NiAlCo (P3m1, #156) was studied in MACE-MPA-0 (machine-learned potential), where its volume equals 11.9 Å³ per atom.